First-principles data

hybrid DFT (HSE06) predicts that Au1 F1 Sn1 in C2 has a calculated band-gap energy of 0.00 eV. hybrid DFT (HSE06) gives Ge1 Na1 O4 Rh1 in Imma a calculated band-gap energy of 3.44 eV. hybrid DFT (HSE06) gives Cl1 H1 O1 Ra1 in Pnma a calculated band-gap energy of 6.17 eV. hybrid DFT (HSE06) gives Co1 Mn2 Te4 in Fd-3m a calculated band-gap energy of 0.00 eV. hybrid DFT (HSE06) predicts that Al1 Bi1 Hf2 Pt2 in I-42d has a calculated band-gap energy of 1.14 eV. hybrid DFT (HSE06) gives Ca5 Po1 Se4 in I4/m a calculated band-gap energy of 2.68 eV. hybrid DFT (HSE06) gives Ac1 As2 Au2 K1 in P-3m1 a calculated band-gap energy of 0.00 eV. hybrid DFT (HSE06) gives F12 Mn1 Mo2 in P-1 a calculated band-gap energy of 2.34 eV.